DFT results

At the r2SCAN+rVV10 level, Tb5S7 (space group C2/m) shows a transport spin polarisation P_t (negative for minority spin) of 0.00 %, a Fermi velocity (RMS average) of 6.25 10⁵ m/s, a smallest principal plasma frequency of 0.99 eV, a ρ × λ of 64.1 10⁻¹⁶ Ω m², a ρ_0λ along the optimal transport axis of 28.8 10⁻¹⁶ Ω m² and a ρ_0λ along the worst transport axis of 279.0 10⁻¹⁶ Ω m².